With r2SCAN on a learned potential's paths, we obtain for N vacancy diffusion in ordered Ga<sub>0.5</sub>Al<sub>0.5</sub>N (space group #156) (ion charge: -3, path: the easiest that leads in all three directions) an E<sub>m</sub> (3D) of 3.59 eV. With r2SCAN on a learned potential's paths, we obtain for Sr migration by the vacancy mechanism in Sr2CdTeO6 (space group P21/c) (charge: 2, path: the easiest that leads in all three directions) an E<sub>m</sub> (3D) of 2.67 eV. Calculations on Be vacancy diffusion in wurtzite-derived BeSiN<sub>2</sub> (ion charge: 2, path: the easiest that leads in all three directions) with r2SCAN on a learned potential's paths yield an E<sub>m</sub> (3D) of 2.05 eV. With r2SCAN on a learned potential's paths, we obtain for N vacancy diffusion in Mo<sub>3</sub>N<sub>2</sub> (space group #166) (path: the easiest that leads in all three directions) an E<sub>m</sub> (3D) of 4.58 eV. Calculations on vanadium interstitial migration in calcite-type VBO<sub>3</sub> (ion charge: 3, path: the easiest that leads in all three directions) with r2SCAN+U on a learned potential's paths yield an E<sub>m</sub> (3D) of 1.35 eV. Calculations on Ba interstitial migration in Ba<sub>3</sub>SrTa<sub>2</sub>O<sub>9</sub> (space group #194) (ion charge: 2, path: the easiest that leads in all three directions) with r2SCAN on a learned potential's paths yield an E<sub>m</sub> (3D) of 0.54 eV. Calculations on Cu migration by the vacancy mechanism in famatinite Cu3SbS4 (space group I-42m) (path: the easiest that leads in all three directions) with r2SCAN on a learned potential's paths yield an E<sub>m</sub> (3D) of 0.97 eV. With r2SCAN on a learned potential's paths, we obtain for Ge migration by the interstitial mechanism in C54 TiGe2 (space group Fddd) (path: the easiest that leads in all three directions) an E<sub>m</sub> (3D) of 0.20 eV. With r2SCAN on a learned potential's paths, we obtain for Cs vacancy diffusion in Cs<sub>2</sub>Ru(NO)Cl<sub>5</sub>·2H<sub>2</sub>O (space group #14) (ion charge: 1, path: the easiest that leads in all three directions) an E<sub>m</sub> (3D) of 0.93 eV. Calculations on Ca migration by the vacancy mechanism in CaSnO3 (space group Pnma) (charge: 2, path: the easiest that leads in all three directions) with r2SCAN on a learned potential's paths yield an E<sub>m</sub> (3D) of 3.01 eV. With r2SCAN on a learned potential's paths, we obtain for O vacancy diffusion in monoclinic Bi<sub>2</sub>O<sub>3</sub> (ion charge: -2, path: the easiest that leads in all three directions) an E<sub>m</sub> (3D) of 1.04 eV. Calculations on Se migration by the interstitial mechanism in CdZn4Se5 (space group R3m) (path: the easiest that leads in all three directions) with r2SCAN on a learned potential's paths yield an E<sub>m</sub> (3D) of 0.64 eV.